Q: What does BEEF-vdW (Quantum ESPRESSO, free layers: 2, layers: 4) give for O2 on O-precovered 1 ML Re/Os(0001) (3/4 ML O, -4.25% strain)?
A: The activation barrier for dissociation of O2 is 0.41 eV and the energy of dissociative adsorption of O2 is -5.05 eV.

Task: estimate the PET-MAD (a learned potential) result for O2 on monolayer osmium supported on ruthenium (0001) with 3/4 monolayer of adsorbed oxygen.
Answer: activation barrier for dissociation of O2 0.00 eV and energy of dissociative adsorption of O2 -4.69 eV

Task: estimate the PET-MAD (a learned potential) result for O2 on Co(0001) with 1/2 ML O*.
Answer: activation barrier for dissociation of O2 0.00 eV and energy of dissociative adsorption of O2 -4.82 eV

Q: What does PET-MAD (a learned potential) give for O2 on monolayer osmium supported on rhodium (111) with 3/4 monolayer of adsorbed oxygen?
A: The activation barrier for dissociation of O2 is 0.00 eV and the energy of dissociative adsorption of O2 is -4.92 eV.